{"compound": "MgMnRh4Ga2", "space_group": "P4/mmm, No. 123", "system": "(1 0 1) face, terminated by a half-occupied layer of MgMn, with 2 Rh beneath", "method": "r2SCAN", "m_loc of the uppermost Mn sites [Bohr magnetons]": 4.11}
{"compound": "La3Si2", "space_group": "P4/mbm, No. 127", "system": "(1 0 0) face, La-terminated, with Si beneath", "method": "r2SCAN", "Δz of surface La (positive away from the slab center) [Å]": -0.09}
{"compound": "ZB gallium(III) arsenide", "system": "Cu substitutional on Ga neighboring a Se substitutional on As (Cu_Ga–Se_As)", "method": "HSE06", "(-/0) defect level above the top of the valence band [eV]": 0.23, "(-/0) defect level below the bottom of the conduction band [eV]": 1.12}
{"compound": "NbMnGe", "space_group": "P-62m, No. 189", "system": "neutral Ge vacancy defect (v_Ge), 1a site (0, 0, 0), Ge-rich conditions", "method": "r2SCAN", "defect formation enthalpy ΔHf [eV]": 2.37}
{"compound": "TaNb2B6", "space_group": "P6/mmm", "system": "(10-10) surface, ending in half a plane of TaNb2 over 3 B", "method": "r2SCAN", "surface energy γ [J/m²]": 2.72}
{"compound": "Y3Mg2TiS8", "space_group": "R-3m, No. 166", "system": "(0001) face, terminated by a half-occupied layer of Ti, with Mg beneath", "method": "r2SCAN", "Δz of surface Ti (positive away from the slab center) [Å]": -0.51}
{"compound": "beta-calcium pentafluoroaluminate", "system": "(0 0 1) face, F-terminated, with F and Al beneath", "method": "r2SCAN", "Δz of surface F (positive away from the slab center) [Å]": -0.05}
{"compound": "HfZrO4 (HZO)", "space_group": "Pc, No. 7", "system": "Al substitutional on Zr neighboring a W substitutional on Hf (Al_Zr–W_Hf), atomically ordered alloy", "method": "HSE06", "(2-/-) defect level above the top of the valence band [eV]": 4.67, "(2-/-) defect level below the bottom of the conduction band [eV]": 0.91, "(3-/2-) defect level above the top of the valence band [eV]": 5.09, "(3-/2-) defect level below the bottom of the conduction band [eV]": 0.50}
{"compound": "NbxTb1−xB2 (x = 0.25)", "space_group": "P6/mmm, No. 191", "system": "random solid solution", "method": "r2SCAN", "ΔE_mix [meV/atom]": -17.0, "symmetric Margules parameter W [eV per shared site]": -0.271, "density ρ [g/cc]": 7.99, "excess volume over the linear Vegard interpolation between end members [%]": -1.0}
{"compound": "Ba2SiP2", "space_group": "P21/c", "system": "(011) surface, ending in Ba over BaP, from the bulk band edges", "method": "HSE06", "E_vac − E_CBM [eV]": 1.40}
{"compound": "cubic zinc telluride", "system": "Zn vacancy defect (v_Zn)", "method": "r2SCAN+rVV10 with HSE06 band edges", "remark": "further charges may be stable", "number of unpaired electrons (q = -1)": 1, "number of unpaired electrons (q = -2)": 0.00}
{"compound": "Mg6ZrO8", "space_group": "Fm-3m, No. 225", "system": "Cl substitutional on O (Cl_O), 24e site at (0.24, 0, 0), most favorable growth conditions for the defect", "method": "r2SCAN with HSE06 band edges", "remark": "further charges may be stable; The perfect crystal gains by a distortion that a defect or a carrier set off in another calculation, so it is probably unstable at 0 K, and these numbers are for the undistorted form", "formation energy at the VBM for charge state +1 [eV]": -2.83, "formation energy at the VBM for charge state 0 [eV]": 1.71}
{"compound": "Y4Zr3O12", "space_group": "P-1, No. 2", "system": "F substitutional on O (F_O), 2i site at (0.31, 0.07, 0.94)", "method": "r2SCAN with HSE06 band edges", "number of unpaired electrons (q = +1)": 0.00, "number of unpaired electrons (q = 0)": 1, "number of unpaired electrons (q = -1)": 0.00}
{"compound": "AgOCN", "space_group": "P21/m", "system": "(10-1) surface, ending in O over C", "method": "r2SCAN+rVV10", "calculated band gap energy at the crystal face [eV]": 3.31}
{"compound": "Fe3Al2Si3", "space_group": "P-1, No. 2", "system": "(0 1 0) face, Si-terminated, with Al beneath", "method": "r2SCAN", "azimuthally averaged tensile surface stress [N/m]": 2.6}
{"compound": "CuAs2O4", "space_group": "P42/mbc", "system": "Cu migration by the vacancy mechanism, charge: 2, path: the easiest", "method": "r2SCAN on a learned potential's paths", "migration barrier Em [eV]": 1.00}
{"compound": "Ba3LaIrO6", "space_group": "R-3c", "system": "(01-12) surface, ending in half a plane of BaLa over O, from the bulk band edges", "method": "r2SCAN", "remark": "The ionisation energy lies outside the usual range, so it may be wrong", "IP [eV]": 1.13}
{"compound": "Sb2Se3", "space_group": "R-3c", "system": "(0001) surface, ending in Sb over 3 Se", "method": "r2SCAN+rVV10", "surface energy γ [J/m²]": 0.24}
{"compound": "La3FeAl3Ge2", "space_group": "P-62m, No. 189", "system": "(10-10) face, La-terminated, with Ge beneath", "method": "r2SCAN", "azimuthally averaged tensile surface stress [N/m]": 0.5}
{"compound": "NbFeP", "space_group": "Pnma", "system": "(210) surface, ending in P over Nb", "method": "r2SCAN", "azimuthally averaged tensile surface stress [N/m]": 3.1}
{"compound": "VPt3", "space_group": "Pm-3m", "system": "(110) surface, ending in 2 Pt over VPt", "method": "r2SCAN", "vacuum work function [eV]": 5.02}
{"compound": "YScO3 (yttrium scandate)", "space_group": "Ibca, No. 73", "system": "O vacancy defect (v_O), 16f (0.12, 0.11, 0.16)", "method": "DD-RSH-CAM", "remark": "further charges may be stable", "(2-/-) defect level above the top of the valence band [eV]": 6.65, "(2-/-) defect level below the bottom of the conduction band [eV]": 0.30}
{"compound": "SrRuF6", "space_group": "P-1", "system": "(10-1) surface, ending in F over F and F", "method": "r2SCAN", "energy of occupied surface states above the valence band maximum [eV]": 0.22, "azimuthally averaged tensile surface stress [N/m]": 0.7}
{"compound": "Cu2MgSiS4", "space_group": "Pmn2_1, No. 31", "system": "(0 1 0) face, terminated by 2 S, with 2 Cu beneath", "method": "r2SCAN", "azimuthally averaged tensile surface stress [N/m]": 0.2}
{"compound": "Ba2Mn2OSe2F2", "space_group": "I4/mmm", "system": "(101) surface, ending in half a plane of Se over F, from the bulk band edges", "method": "r2SCAN", "E_vac − E_CBM [eV]": 2.52}
{"compound": "zincblende mercuric telluride", "system": "isolated Sr impurity", "method": "r2SCAN+rVV10", "remark": "it replaces Hg", "solution energy referenced to the solute chemical potential at saturation [eV]": 1.37, "volume change of the host lattice [Å³ per solute atom]": 28.2}
{"compound": "SrCuSF", "space_group": "P4/nmm", "system": "(101) surface, ending in S over CuF", "method": "r2SCAN", "Δz of surface S (positive away from the slab center) [Å]": -0.12}
{"compound": "Y3Ga5O12 garnet", "system": "Si substitutional on Ga (Si_Ga), 24d site (0.38, 0, 0.25)", "method": "r2SCAN with HSE06 band edges", "(0/+) defect level above the top of the valence band [eV]": 5.32, "(0/+) defect level below the bottom of the conduction band [eV]": 0.03}
{"compound": "C12H12CaN2O8", "space_group": "P2_1/c, No. 14", "system": "C vacancy defect (v_C), position 4e, fractional coordinates 0.28, 0.58, 0.06, with the crystal's decomposition phases as atomic reservoirs", "method": "r2SCAN+rVV10 with HSE06 band edges", "E_form (EF at midgap) [eV]": 2.23}
{"compound": "Cu2MgSiSe4", "space_group": "I-42m, No. 121", "system": "(1 0 3) face, Se-terminated, with Si beneath, from the bulk band edges", "method": "HSE06", "IP [eV]": 5.80}
{"compound": "C5H2N2O6U", "space_group": "C2/c, No. 15", "method": "r2SCAN+rVV10", "energy above the hull (EAH) [meV/atom]": 121, "atomization energy per atom [eV atom⁻¹]": 5.94, "density ρ [g/cc]": 3.69, "formation energy E_f calculated with spin–orbit coupling (SOC) [eV atom⁻¹]": -1.204}
{"compound": "BiB2O4F", "space_group": "P32", "system": "O on F's site, in the growth that favours it most", "method": "r2SCAN with HSE06 band edges", "remark": "further charges may be stable", "formation energy at the VBM for charge state 0 [eV]": 1.54, "formation energy at the VBM for charge state -1 [eV]": 3.20}